Simulation summary

With scalar-relativistic Hartree-Fock, we obtain for an isolated neutral Cr–La atom pair (lowest electronic state found, head-on collision, by centre-of-mass energy) (remark: not checked against measurements) a distance of closest approach (at 3000 eV) of 0.4428 Å.
With r²SCAN+rVV10, we obtain for initially unpassivated RuAl(110) with iodine adsorbed to an areal density of 4.0 atoms/nm² (1.00 nm² cell) (remark: from a provisional projection; r2SCAN+rVV10's magnetism here may be an artefact) a mean ICOHP of the intact back bonds to Al before the modification (surface Ru bonded to 1 I of the added atoms) of -1.94 eV and a mean ICOHP of the intact back bonds to Al after the modification (surface Ru bonded to 1 I of the added atoms) of -1.85 eV.
Calculations on the initial uptake of MoCl5 after the inhibitor aniline (100 Pa; a full layer wherever it stays) on bare Mo(110) versus α-cristobalite SiO2(101) with 4.9 single silanols per nm² (precursor at 10 Pa) with transition-state theory on rev-vdW-DF2//r²SCAN+rVV10 (no better than guessing on published processes) (remark: this method missed its lab check on sticking probabilities; first steps on ideal surfaces, not a film's selectivity; this approach missed its lab check on selectivity; uptake on hydroxylated cristobalite may be too high) yield a log10 of the uptake rate on Mo(110) over that on hydroxylated cristobalite (400 °C) of -3.2 and a log10 of the uptake rate on Mo(110) over that on hydroxylated cristobalite (550 °C) of -2.8.
Calculations on RuO₂ adsorption on Ru/Si-terminated CsCl-type RuSi(110) with r²SCAN+rVV10//rev-vdW-DF2 (remark: the same calculation in rev-vdW-DF2 missed its lab check on binding energies; the surface itself rearranges) yield a harmonic free energy of adsorption at 10 Pa (200 °C) of -3.82 eV, a harmonic free energy of adsorption at 10 Pa (300 °C) of -3.53 eV and a harmonic free energy of adsorption at 10 Pa (400 °C) of -3.25 eV.
With ωB97M-V//ωB97X-D3(BJ), we obtain for the polar dissociation of an isolated AsOBr₂ molecule to AsOBr⁺ and Br⁻ by electron impact (remark: not checked against measurements) a thermochemical threshold energy at 0 K of 7.90 eV.
Calculations on the band of the bend of SiH bonded to two Ge and Si (2 modes per cell) at the reacting site after the step SiH2Cl2(g) → SiHCl2* + H* (at the two atoms of one dimer (bare Si and bare Si)) on clean Si0.5Ge0.5(001)-2×1 (2.5 nm² cell) with r²SCAN+rVV10 (remark: the product may have lower forms) yield a harmonic wavenumber (intensity-weighted mean) of 611 cm-1 and a harmonic wavenumber with D in place of H of 461 cm-1.
Calculations on a copper dopant on a titanium site (Cu_Ti) in rutile TiO₂ in P4₂/mnm (charge -2, spin 1/2, about C2h symmetry) with DD-PBE0 on HSE06 geometries yield a net spin on all the Cu atoms of 0.71 electrons, a net spin on all the O atoms of 0.29 electrons and a net spin on all the Ti atoms of 0.00 electrons.
With HSE06 on r²SCAN geometries, we obtain for an O atom (bonded to 2 In and 1 Ga; 3.04 Å from the defect) at interstitial H (charge +1; as a hydroxyl; nearest metals Ga at 2.5 Å, Zn at 2.6 Å, In at 2.8 Å, In at 2.8 Å and In at 3.0 Å) in amorphous In-Ga-Zn oxide (In:Ga:Zn = 2:2:1) (remark: such values missed their lab check; a learned potential made the glass) a quadrupole coupling C_Q of ¹⁷O of 5.82 MHz.